When subsurface O interstitial in W(110) (1.8 O atoms/nm², most stable site 2.15 to 4.3 Å deep) is calculated with rev-vdW-DF2 (remark: this method missed its lab check on pure metals), the O absorption energy relative to H2O(g) − H2(g) (negative if exothermic) is 2.83 eV and the ΔE relative to on-surface O is 4.78 eV.
When Si cluster model SiH2(OH)-SiH(SiH3)2 undergoing Si-Si oxidation by aqueous peroxyacetic acid (3 further explicit waters, etchant at 1 mol/L, multistep oxidation) is calculated with ωB97M-V/SMD//B3LYP-D4 (remark: this method missed its lab check), the largest free energy barrier at 25 °C measured from the reactants or any preceding minimum is 80.7 kJ mol⁻¹, the log10 of the Eyring rate constant per bond (s⁻¹) at 25 °C and 1 M etchant is -1.3 and the log10 of the bimolecular Eyring rate constant per bond (L mol⁻¹ s⁻¹, 25 °C, dilute limit) is -1.3.
When F_i in zinc-blende boron monoarsenide (in the lowest form on its migration path) is calculated with GGA-PBEsol (remark: a rival form or path lies close; not checked against measurements), the isotropic elastic dipole in charge state -1 with the Fermi level at the VBM (positive for lattice expansion) is 9.2 eV.
We ran PBEsol + Boltzmann transport on Al-terminated θ-CuAl2(100) with a flat, clean surface (cut with its top layer 1.09 Å above the next (Al) layer, 115 Å² surface cell) (remark: the same calculation in r2SCAN missed its lab check on pure metals; the bare face reconstructs in this cell) and found that its 1 − p, with p the Fuchs specularity parameter (0 for specular reflection) is 0.465, its surface-scattering contribution to the resistivity–thickness product per surface, thick-film limit, averaged over current directions is 6.57 μΩ cm nm, its excess resistivity × film thickness per surface, thick-film limit, for current flow along [001] is 5.17 μΩ cm nm, its excess resistivity × film thickness per surface, thick-film limit, for current flow along [010] is 7.94 μΩ cm nm, its diffuse scattering fraction 1 - p before relaxation (0 for specular scattering) is 0.356 and its thickness-normalised excess resistivity Δρ·d for one surface of a thick film, 100% diffuse scattering is 14.14 μΩ cm nm.
When dissociative electron ionisation of an isolated WClBr molecule into WBr⁺, atomic chlorine and 2 outgoing electrons is calculated with PBE0-D3(BJ)//ωB97X-D3(BJ) (remark: not checked against measurements; a ground state's spin is unsure), the 0 K thermochemical threshold energy is 12.33 eV.
When a Zn atom (neighbours O at 1.91, 1.96, 2.01 and 2.17 Å; nearest metal Zn at 2.94 Å; 3.06 Å from the defect) at interstitial H (charge 0; as H on metal; nearest metals Zn at 1.7 Å, Zn at 1.8 Å, Zn at 3.1 Å, Zn at 3.3 Å and Ga at 3.3 Å) in amorphous ternary oxide containing gallium and zinc in a mole ratio of 1 to 5 is calculated with LAK on r²SCAN geometries (remark: a learned potential made the glass; the structure isn't a minimum in HSE06; the isotropic part lacks core polarization; this form is never the stable one in HSE06), the zinc-67 isotropic hyperfine constant is -5.7 MHz, the principal ⁶⁷Zn HFCC (smallest in magnitude) is -4.6 MHz, the principal value of A(⁶⁷Zn) with the second-largest magnitude is -6.0 MHz and the largest-magnitude ⁶⁷Zn A-tensor principal component is -6.6 MHz.
When an isolated pair of neutral Ti and Tl atoms (lowest electronic state found, head-on collision, by centre-of-mass energy) is calculated with scalar-relativistic Hartree-Fock (remark: not checked against measurements; lacks spin-orbit coupling, which matters here), the r_min at 1 eV is 2.386 Å, the r_min at 3 eV is 2.118 Å, the r_min at 10 eV is 1.801 Å, the r_min at 30 eV is 1.488 Å and the r_min at 100 eV is 1.155 Å.
When one Cl2 molecule in PSG with a 1:8 P:Si atomic ratio (modeled as Si32P4O74) (at one cell's lowest site, centred 2.92 Å from the nearest atom of the undisturbed glass, closest contact Cl to O 2.89 Å, at rest) is calculated with r²SCAN+rVV10 (remark: the glass is a bond-switching model), the sum of the net Bader charges of the molecule's atoms is 0.01 e, the bond length r of the molecule is 1.982 Å, the max. glass-atom displacement is 0.50 Å and the glass deformation energy E_def is 0.06 eV.
We ran r2SCAN meta-GGA on an O atom (bonded to 1 In and 2 Zn; 2.65 Å from the defect) at an O vacancy holding two H (charge 0; as two H on metals; the missing O was bonded to 1 In and 3 Zn; nearest metals Zn at 2.1 Å, Zn at 2.1 Å, Zn at 2.3 Å, In at 2.3 Å and Zn at 3.2 Å) in amorphous ternary oxide containing indium and zinc in a mole ratio of 1 to 3 (remark: not checked against measurements; a learned potential made the glass; with the core hole its sign may differ) and found that its initial-state O 1s core-level binding energy shift relative to the O average in the defect-free film is -0.76 eV and its O 1s binding energy shift without final-state effects, relative to the same atom in the absence of the defect is -0.27 eV.
When an additional F atom in a-Ti42Si8N50 (in one cell, at the most stable site, with nearby atoms Ti 2.03, Ti 2.10, Ti 2.36 Å away, without zero-point energy) is calculated with RPBE on rescaled r²SCAN geometries (remark: not checked against measurements; a most stable site has a host atom moved to another place, and a lower one may have been missed; a learned potential made the glass), the solution energy Es per dissolved atom at the energetically preferred site, from F2 gas is -4.38 eV.
When an O atom (neighbours Ga at 1.85 Å (which has 4 O), Ga at 1.99 Å (5 O), In at 2.24 Å (6 O), In at 2.47 Å (6 O); 2.54 Å from the defect) at an O vacancy (charge +2; the missing O was bonded to 1 In and 2 Ga; nearest metals Ga at 2.1 Å, In at 2.4 Å, Ga at 2.5 Å, Ga at 3.2 Å and Ga at 3.4 Å) in amorphous InGaZnO_x (In/Ga/Zn molar ratio 1/2/1) is calculated with r²SCAN with a full core hole (remark: such values missed their lab check; a learned potential made the glass), the O K-edge onset energy relative to that of the same atom in the defect-free cell is 0.05 eV and the change in oxygen K-edge X-ray absorption centroid energy from that of the same atom without the defect is 0.06 eV.
We ran r2SCAN meta-GGA on AlN (wurtzite), Mg content 8.33% and Hf content 8.33% of cation sites ((0001) film at -3% biaxial strain, one quasi-random Al40Mg4Hf4N48 cell) (remark: the same calculation in r2SCAN+rVV10 missed its lab check) and found that its piezoelectric coupling coefficient kt^2 is 4.3 %.
We ran harmonic transition-state theory on r²SCAN+rVV10//rev-vdW-DF2 on the reaction CH3CHC(O)CHCHCHC* + O* → CH3CHC(O)CCHCHC* + OH* on the Ir(111) surface (remark: the same calculation in rev-vdW-DF2 missed its lab check on barriers) and found that its log10 of the forward rate constant in s⁻¹ at 200 °C, per site at unit coverages is -0.1, its log10 of the forward rate constant in s⁻¹ at 300 °C, per site at unit coverages is 2.2, its log10 of the forward rate constant in s⁻¹ at 400 °C, per site at unit coverages is 3.9 and its log₁₀(k_−1/s⁻¹), reverse step, per site with θ = 1 for each reacting adsorbate, T = 300 °C is 6.1.
When a Zn atom (bonded to 4 O and 1 H; to 4 O without the defect; 1.83 Å from the defect) at an O vacancy holding two H (charge 0; as two H on metals; the missing O was bonded to 4 In; nearest metals In at 2.1 Å, In at 2.3 Å, In at 2.3 Å, In at 2.5 Å and Zn at 3.5 Å) in low-density amorphous InGaZnO4 (5.53 g/cm³) is calculated with HSE06 on r²SCAN geometries (remark: such values missed their lab check; a learned potential made the glass; the structure isn't a minimum in HSE06), the C_Q(⁶⁷Zn) is 24.3 MHz.
When the reaction Ru(EtCp)(dmpd)* + O* → Ru(CH3C(CH2)CC(CH2)CH3)(EtCp)* + OH* on Ru(10-11) (dmpd: 2,4-dimethylpentadienyl) is calculated with RPBE//rev-vdW-DF2, the activation barrier with respect to the separately adsorbed reactants is 1.68 eV.
We ran rev-vdW-DF2 on adsorbed Hf(CH3NCH2) on Hf/N-terminated HfN(100) (remark: the program warned about an electronic state) and found that its net atoms-in-molecules (AIM) charge of the adsorbate is -0.32 e, its adsorbate-induced work function change, one adsorbate per 1.03 nm² is 0.04 eV and its highest-frequency harmonic mode of the adsorbate is 2957 cm^-1.